First-principles data

At the BEEF-vdW, on RPBE's structures level, the (0001) surface of ClZr (R-3m, No. 166) (slab: large) shows an adsorption energy of OOH by BEEF-vdW of 4.81 eV.